Simulation summary

According to r2SCAN + a Boltzmann size-effect model, Cu₂Si₂Y (I4/mmm) ((101) top surface, current along [010], single crystal with fully diffuse surfaces) (remark: not checked against measurements; its bulk resistivity comes from a calculation that missed its lab check) has a thin-film resistivity at 295 K and 5 nm thickness of 31.1 μΩ-cm, a thin-film resistivity at 295 K and 10 nm thickness of 21.0 μΩ-cm and a thin-film resistivity at 295 K and 20 nm thickness of 15.4 μΩ-cm.